First-principles data

compound & system & functional & remark & formation energy (against CH4(g), H2O(g) and H2(g)) [eV] \\
\hline
CH2OH adsorbed on Mo(110) precovered with 1.7 PhEt per nm² & 1.75 nm² cell, PhEt: ethylbenzene & RPBE//rev-vdW-DF2 & the same calculation in rev-vdW-DF2 missed its lab check on clean surfaces; the search may have missed a lower arrangement of the layer & 1.65 \\